Computed values

At the GGA-PBEsol level, Eu2Pt6Si (C2/m) shows an atomic volume of 17.7 Å³/atom.
At the GGA-PBEsol level, a sheet of NbS6Sn2 (remark: without LO-TO splitting) shows a highest phonon wavenumber at q = 0 (without LO–TO splitting) of 334 cm-1.
According to GGA-PBEsol, Ba2F12HfZr (No. 21) (remark: doubtful) has an effective mass of electrons of 7.44 m0.
At the optB88-vdW level, C8Si6TaV (No. 6) (ε = +3% along [100], all other strain components zero) shows a net spin moment of 0.06 Bohr magnetons per atom.
At the HSE level, aluminium arsenate (No. 20) ((001) biaxial strain, ε = -2%) shows a lattice parameter along the a axis of 7.161 Å, a lattice constant b of 7.168 Å, a lattice constant c of 7.270 Å, a mass density of 2.953 g/cm^3, a mean nearest-neighbor separation of 1.687 Å and a minimum first-shell distance around O of 1.675 Å. Measurements on unstrained AlAsO4 (alarsite, P3121) find a density of 3.32 g/cm³.
At the GGA-PBEsol level, Ba4In (I4/m) shows a C33 of 28.36 GPa, a C44 of 12.08 GPa, a Poisson's ratio (Hill) of 0.226, a longitudinal wave velocity of the polycrystalline aggregate of 2.245 km s⁻¹, a vt (polycrystal) of 1.335 km s⁻¹ and a Debye temperature from elastic constants of 120.1 K.
At the DFT-LDA level, TlLiHgTe2 (I-4m2) shows a minimum optical phonon frequency ω_min at the Γ point (imaginary modes negative) of 23.08 cm-1.
At the PET-MAD-S 1.6 (machine-learned potential) level, NaSe4Ti (No. 14) ((010) biaxial strain, ε = +3%) shows a strain energy Es of 7.298 meV/atom and a mean in-plane stress (negative in compression) of 1.538 GPa.
At the vdW-DF3-opt1 level, Cr3N5Nb2 (No. 187) shows an electronic density of states near the Fermi level (within about 0.2 eV) of 0.683 states/eV per atom.
At the r2SCAN+rVV10 level, ditungsten nitride (No. 162) shows an atomic volume of 12.2 Å³/atom.
At the GGA-PBEsol level, Cd2Na2PSb (No. 160) shows a C44 of 23.35 GPa, a Poisson's ratio (Hill) of 0.292, a longitudinal wave velocity of the polycrystalline aggregate of 3.773 km s⁻¹, a vt (polycrystal) of 2.045 km s⁻¹ and a Debye temperature from elastic constants of 234.5 K.
According to PET-OMAD-S (machine-learned potential), niobium gallium carbide MAX phase (-0.5% uniaxial strain parallel to [0001]) has an atomic volume of 14.2 Å³/atom.
At the PBEsol+D3(BJ) level, carbon disulphide (No. 62) shows an atomic volume of 23.3 Å³/atom.
According to HSE, Mn6FeGaO2 (Fm-3m) (remark: doubtful: it includes the strain energy of another functional's geometry) has a heat of formation of -0.22 eV per atom.
According to GGA-PBEsol, CuDy2Ga (No. 123) (remark: not the ground state) has a net spin moment of 2.36 Bohr magnetons per atom.
At the r²SCAN level, As5Ga6InN2 (No. 8) shows an avg. 1NN shell distance (In site) of 2.187 Å.